Crystal; Symmetry; System; Method; Remark; Result
trigonal V₂S₃Te; P3m1; -; PBE+D3(BJ); -; "unit-cell parameter a 3.232 Å; length of lattice vector c 12.04 Å"
monoclinic Cd₂SeSO₈; Pm; Ag on the Cd site (site 2 of 2), 1 of 4 replaced; r2SCAN; doubtful; total magnetic moment per cell 1 Bohr magnetons
cubic elemental iron; Fm3̄m; neutral H interstitial defect, 27 atoms per supercell; PBEsol; doubtful; "total magnetic moment per cell 0.195 Bohr magnetons; maximum spin magnetic moment on a single atom 0.120 Bohr magnetons"
hexagonal CuNaAs; P6₃/mmc; neutral vacancy on the Na sublattice, 24-atom host supercell, chemical potentials taken from the elemental phases; r2SCAN; doubtful: it includes the strain energy of another functional's geometry; E_f 2.45 eV